r2SCAN+rVV10 predicts that K5CdAs2 (#164) has a net spin moment of 0.0 μB per atom. r2SCAN gives L11 PtCu (#166) a net spin moment of 0.0 μB per atom. r2SCAN gives Ti3B2 (P4/mbm) a net spin moment of 0.0 μB per atom. rev-vdW-DF2 predicts that Cs2AuCl6 (#65) has a net spin moment of 0.0 μB per atom. r2SCAN gives RbBaNi2H6 (#225) a net spin moment of 0.0 μB per atom. r2SCAN gives Ag3BiO3 (#80) a net spin moment of 0.0 μB per atom. r2SCAN gives CaZnOS (#186) a net spin moment of 0.0 μB per atom. r2SCAN predicts that NaSr2Ca2 (#194) (remark: the magnetic order is undecided) has a net spin moment of 0.1 μB per atom. r2SCAN predicts that LuNiGa5 (#123) has a net spin moment of 0.0 μB per atom. r2SCAN predicts that Th4Os3 (#220) has a net spin moment of 0.0 μB per atom. r2SCAN predicts that K3Pd4Ag6Au5 (#191) has a net spin moment of 0.0 μB per atom. r2SCAN+rVV10 gives RbLi3Cl4 (Pmmm) a net spin moment of 0.0 μB per atom. r2SCAN predicts that CsTlC4O4 (Cm) has a net spin moment of 0.0 μB per atom. PBEsol predicts that Hf2AuC (#194) has a net spin moment of 0.0 μB per atom. r2SCAN gives KTiF5 (P4/m) a net spin moment of 0.0 μB per atom. r2SCAN gives Sn5Te4 (#164) a net spin moment of 0.0 μB per atom.